Calculated properties

compound  symmetry  system  method  remark  result
gas-phase dissociative electron attachment e⁻ + CH3CF2 → CH2=CF2 + H⁻  -  parent molecule: 1,1-difluoroethyl radical  r2SCAN-D4//ωB97X-D3(BJ)  not checked against measurements  thermodynamic threshold (T = 0 K) 1.17 eV
HfZrO₄ (HZO)  Pc  La(Hf), polar orthorhombic phase, Hf and Zr in alternate (001) planes, charge 0, spin 1/2, about C1 symmetry, nucleus: O with 2 Hf at 2.05 to 2.13 Å and 1 Zr at 2.17 Å, 2.7 Å from the atom with the most spin  DD-PBE0 on HSE06 geometries  a lower, rearranged state exists; the defect's images may have set the spin's place  ¹⁷O hyperfine coupling (Axx + Ayy + Azz)/3 -5.45 MHz; A_dip(¹⁷O) (A∥ = A_iso + 2A_dip) -6.56 MHz; ¹⁷O nuclear quadrupole coupling e²Qq/h 1.03 MHz; N↑ − N↓ in the atom's Voronoi cell 0.037 electrons
Os(0001) substrate with a pseudomorphic Ti coating  -  1-monolayer film  r2SCAN+rVV10  -  work function Φ 4.41 eV; shortest distance between the first layer and substrate Os atoms 2.63 Å; net Bader charge per atom of the first layer 0.51 e; abs(ms) per atom in the topmost layer, Hirshfeld partitioning 0.95 μB; top-layer εd relative to EF 1.22 eV
the gas-phase reaction GaH2(NCO) → GaH2 + NCO  -  -  a collision-limit estimate on CCSD(T)//PBE0-D3(BJ)  not checked against measurements  upper-bound log10 k(p→∞) at 200 °C, with k in s⁻¹ -31.8; upper-bound log10 k(p→∞) at 300 °C, with k in s⁻¹ -23.2; upper-bound log10 k(p→∞) at 400 °C, with k in s⁻¹ -17.1
amorphous ternary oxide containing gallium and zinc in a mole ratio of 5 to 1  -  Ga atom (bonded to 4 O; to 5 O without the defect; 3.94 Å from the defect) at an O vacancy (charge 0; the missing O was bonded to 2 Ga and 2 Zn; nearest metals Zn at 1.6 Å, Ga at 1.6 Å, Zn at 2.2 Å, Ga at 2.3 Å and Ga at 3.2 Å)  LAK on r2SCAN geometries  such values missed their lab check; a learned potential made the glass  ⁷¹Ga NMR quadrupolar coupling parameter C_Q 20.1 MHz
amorphous multicomponent oxide with In, Ga and Zn cations in a mole ratio of 10:1:1  -  O atom (bonded to 3 In and 1 Ga; to 2 In and 1 Ga without the defect; 3.18 Å from the defect) at an O vacancy holding one H (charge +1; as H on metal; the missing O was bonded to 3 In; nearest metals In at 2.1 Å, In at 2.3 Å, In at 2.4 Å, In at 2.9 Å and Zn at 3.2 Å)  HSE06 on r2SCAN geometries  such values missed their lab check; a learned potential made the glass; the sign means little, as η is near 1  ¹⁷O C_Q -4.43 MHz
acid dissociation [TiF₃(OH)(H₂O)₂] ⇌ [TiF₃(OH)₂]⁻ + H₂O + H⁺ in aqueous solution  -  -  ωB97M-V/SMD//B3LYP-D4 with no outer waters and a literature proton hydration energy  this method missed its lab check; the method's mean absolute error on like measurements is 4.1 log units  acidity constant pK_a at 25 °C 2.9; standard-state reaction Gibbs free energy (25 °C) 16.8 kJ mol⁻¹
gas-phase reaction Mg(OMe)2 + NH3 → Mg(NH2)(OMe) + MeOH  -  -  PBE0-D3(BJ)  -  magnitude of the imaginary frequency at the transition state 83 cm-1; interatomic distance between nitrogen and hydrogen in the transition state, for the bond that breaks 1.574 Å; interatomic distance between magnesium and oxygen in the transition state, for the bond that breaks 1.990 Å; internuclear distance of the partially formed O-H bond in the activated complex 1.056 Å; internuclear distance of the partially formed Mg-N bond in the activated complex 2.002 Å
HfN  Fm-3m  interstitial Au  PBEsol on r2SCAN geometries  not checked against measurements; it pushes an atom of N off its site  solution energy of Au relative to bulk Au 10.57 eV
a-InGaZnO₄  -  Zn atom (bonded to 4 O; 3.23 Å from the defect) at an O vacancy (charge 0; the missing O was bonded to 1 In, 1 Ga and 2 Zn; nearest metals Ga at 1.8 Å, In at 2.3 Å, Zn at 2.5 Å, Zn at 2.5 Å and Zn at 3.2 Å)  LAK on r2SCAN geometries  such values missed their lab check; a learned potential made the glass  C_Q(⁶⁷Zn) -16.8 MHz
a-Al₂O₃ (7.2 OH/nm²)  -  reaction RuCpEt(CO)2 → Ru(C5H5)Et(CO)* + CO (RuCpEt(CO)2 = dicarbonyl(cyclopentadienyl)(ethyl)ruthenium), in-plane cell area 1.11 nm²  optB88-vdW//r2SCAN+rVV10  r2SCAN+rVV10 missed its lab check on barriers; includes a surface proton's move; one patch of a glass that a learned potential made; the slab has a lower form  activation energy Ea referenced to the adsorbed state 2.01 eV
W(110) (clean surface)  -  surface W atom (bonded to 10 W, and to Mo of the adsorbate; level with the adsorbate-free surface's top heavy atom; one of 2 alike) beside the adsorbed product of the step MoCl3* → MoCl2* + Cl* (earlier: MoCl5 dissociates at its bond to Cl, then the fragment gives Cl to the face), coverage 0.88 × 10¹⁴ cm⁻²  RPBE ΔSCF on r2SCAN+rVV10 geometries  its lab check passed, but had no case like this; one Cl had left the Mo atom beforehand, which the equation doesn't show; the product may have lower forms  W 4f7/2 core-level binding energy (CLBE, Fermi-level reference, aligned to one measured peak) 31.04 eV; EB(W 4f7/2) − EB(substrate W 4f7/2) -0.35 eV